Simulation summary

Crystal  Space group  System  Functional  Remark  Result
reaction SiHN(C(CH3)(NCH(CH3)2))(CH(CH3)2)* → iPr-amd* + SiH* on Ni/Si-terminated NiSi(010) (axes b < a < c)  -  iPr-amd: N,N'-diisopropylacetamidinate  rev-vdW-DF2  not checked against measurements  reaction energy (each species adsorbed separately) -0.68 eV
methylated a-SiO2 (SiOCH model) with 2.8 Si-CH3 and 1.4 OH per nm²  -  reaction C3H9Si* + H2 → C3H10Si + H* at a full inhibitor layer of hexamethyldisilazane (bound by SiMe3(NHSiMe3) + H* → SiC3H9* + SiC3H11N; 0.7 per nm²), 1.45 nm² periodic slab, gas held at 10 Pa  transition-state theory on HSE06-D3(BJ)//r2SCAN+rVV10  r2SCAN+rVV10 missed its lab check on layers' densities and losses; one patch of a glass that a learned potential made; the slab may have a lower form  log10 of the net rate per site in s⁻¹, ignoring competing reactions (150 °C) -28.3; log10 of the net rate per site in s⁻¹, ignoring competing reactions (250 °C) -22.3; log10 of the net rate per site in s⁻¹, ignoring competing reactions (350 °C) -18.3; log10 of the net rate per site in s⁻¹, ignoring competing reactions (450 °C) -15.4
transfer of the CH3C(O)CHC(CH2)O ligand from adsorbed Cu(CH3C(O)CHC(CH2)O) to the Cu(111) surface, giving Cu* and CH3C(O)CHC(CH2)O*  -  -  harmonic transition-state theory on optB88-vdW//rev-vdW-DF2  the same calculation in rev-vdW-DF2 missed its lab check on barriers  log10 of the forward rate constant in s⁻¹ (200 °C) 6.6; log10 of the forward rate constant in s⁻¹ (300 °C) 7.7; log10 of the forward rate constant in s⁻¹ (400 °C) 8.4; log10 of the backward rate constant in s⁻¹ (300 °C, per site at unit coverages) 11.5
fluorine-on-oxygen substitutional defect in InGaZnO4 (amorphous, low density, 5.53 g/cm³)  -  on the oxygen site formerly bound to zinc at 1.82 Å, gallium at 1.90 Å and indium at 2.21 and 2.49 Å, Fermi energy at the conduction band edge, with respect to ½F2 and ½O2  DD-PBE0  a learned potential made the glass; not checked against measurements; one site in one model; includes a lasting rearrangement of the glass  formation energy (charge -1) 0.31 eV
tungsten disilicide  I4/mmm, #139  isolated 0.23 nm thick (110) slab, 1 ML, T = 300 K, I ∥ [1-10]  DFT (r2SCAN)  not checked against measurements; magnetic here, unlike the bulk, perhaps spuriously  ballistic conductance per width (Fermi level shifted by -0.2 eV) 4.49 G₀/nm; ballistic conductance per width (Fermi level shifted by -0.1 eV) 4.86 G₀/nm; ballistic conductance per width (Fermi level shifted by +0.1 eV) 4.91 G₀/nm; ballistic conductance per width (Fermi level shifted by +0.2 eV) 4.60 G₀/nm
reaction NH3* → NH2* + H* on Ru(0001) precovered with 1.9 chd per nm²  -  1.59 nm² cell, chd: 1,3-cyclohexadiene  RPBE//rev-vdW-DF2  any barrier to entering the layer is left out  energy of the transition state relative to the gas-phase reactant 0.97 eV
gas-phase dissociative ionization e⁻ + AsH(vinyl) → As(vinyl) + H⁺ + 2 e⁻  -  -  r2SCAN-D4//ωB97X-D3(BJ)  not checked against measurements  thermochemical threshold energy at 0 K 16.51 eV
reaction Ni(acac)* + H* → Ni* + Hacac* on Ni(111)  -  Hacac: acetylacetone (enol), acac: acetylacetonate  harmonic transition-state theory on optB88-vdW//rev-vdW-DF2  the same calculation in rev-vdW-DF2 missed its lab check on barriers; the saddle is only one stage's, and another may be higher; DFT didn't follow the whole path  log10 of the forward rate constant in s⁻¹ (200 °C, per site at unit coverages) -3.5; log10 of the forward rate constant in s⁻¹ (300 °C, per site at unit coverages) -0.9; log10 of the forward rate constant in s⁻¹ (400 °C, per site at unit coverages) 1.0; log10 of the backward rate constant in s⁻¹ (300 °C, per site at unit coverages) 8.9
exchange reaction MoO2I2(g) + AlH3(g) → MoH(O)2I(g) + AlH2I(g)  -  -  r2SCAN-D4//ωB97X-D3(BJ)  not checked against measurements  reaction enthalpy at 298 K -11.7 kJ/mol
an adlayer of NO on Si-terminated IrSi(011) (axes b < a < c)  -  1.57 nm² cell  rev-vdW-DF2  the surface itself rearranges; lies above a mixture of thinner and denser layers in rev-vdW-DF2  work function (8.9 per nm²) 6.15 eV; mean Bader charge per adsorbate (8.9 per nm²) -1.06 e; work function (9.5 per nm²) 6.10 eV; mean Bader charge per adsorbate (9.5 per nm²) -0.99 e
Hf_W–H_ad defect pair in a free-standing trigonal-prismatic (2H) WS2 monolayer  -  -  r2SCAN+rVV10  the same atoms are lower as another defect; not checked against measurements  binding energy (positive if they attract) (between neutral defects) 1.53 eV
bare TiN(100)  -  reaction RuO4 → RuO3* + O* at a full inhibitor layer of benzenethiol (bound by PhSH → C6H5S* + ½ H2; 2.8 per nm²), less one molecule per cell,, 1.78 nm² cell, gas at 10 Pa  transition-state theory on r2SCAN+rVV10  not checked against measurements; from a constrained structure, not a true saddle; the inhibitors move aside, over an unknown barrier; with estimated vibrations  log10 of the reaction probability per collision (250 °C) 0.0
H-doped β-Ga2O3 (C2/m, 2.78% of O sites substituted, 1.6×10²¹ cm⁻³)  -  periodic supercell, dopant charge state q = 0, site next to 3 Ga (1 on tetrahedral sites), undoped r2SCAN cell parameters, site point group m, SOC not included  TASK on r2SCAN geometries  not checked against measurements; another form is close in energy, and other methods may prefer it  shift on doping of the lowest level into which the valence band edge splits -0.083 eV; spectral weight of the lowest level into which the valence band edge splits 23 %; shift on doping of the second-lowest level into which the valence band edge splits -0.030 eV; spectral weight of the second-lowest level into which the valence band edge splits 65 %
Ge(100)-(2×1) slab fully Cl-capped at the dimers, one Cl per dimer atom  -  etch step (*Ge)GeCl3 + *Ge-Cl → *Ge-*Ge + GeCl4(g), where the two that stay were already bonded before the step (GeCl4 leaving, with a neighbour's Cl; once the site has reacted with 2 Cl2), periodic surface cell, 1.28 nm² in area  RPBE//r2SCAN+rVV10  r2SCAN+rVV10 missed its lab check on barriers; includes a rearrangement after desorption; includes the strain of a crowded layer  overall barrier (largest rise from any state to a later one, desorption included) 0.00 eV
V_O in a-In-Ga-Zn-O (In:Ga:Zn = 4:2:3)  -  168-atom model no. 6  HISS + transition-state theory with r2SCAN prefactors  a learned potential made the glass; not checked against measurements; corrected for the glass's own relaxation  log10 of the defect's diffusivity in cm²/s (charge +2, at 100 °C) -17.4; log10 of the defect's diffusivity in cm²/s (charge +2, at 200 °C) -13.9; log10 of the defect's diffusivity in cm²/s (charge +2, at 300 °C) -11.6; log10 of the defect's diffusivity in cm²/s (charge +2, at 400 °C) -10.0
indium-doped wurtzite GaN (25% of cation sites)  -  zero stress, one Ga36In12N48 special quasirandom structure (SQS)  hybrid DFT (HSE06)  not checked against measurements  static permittivity perpendicular to c (at fixed strain) 9.93; static permittivity along c (at fixed strain) 11.08